Calculations on the (100) surface of LaSb2 [P4/nmm] (13.6 Å film) with hybrid DFT (HSE06) yield an average DOS within approximately ±0.2 eV of the Fermi level of 0.344 states/eV per atom. Calculations on a V3S4(110) slab [C2/m, no. 12] (t_film = 6.1 Å) with DFT (LDA) (remark: not the ground state) yield an average DOS within approximately ±0.2 eV of the Fermi level of 0.688 states/eV per atom, a spin polarization around the Fermi energy of 23.77 % and a maximum local spin moment of 1.349 Bohr magnetons. Calculations on a Pd3InSn2(100) slab [Cmcm, no. 63] (t_film = 12.2 Å) with HISS yield an average DOS within approximately ±0.2 eV of the Fermi level of 0.381 states/eV per atom. With DFT (PBEsol), we obtain for the (11-20) surface of CoNiCuAl2 [P3m1] (5.9 Å film) an average DOS within approximately ±0.2 eV of the Fermi level of 0.733 states/eV per atom.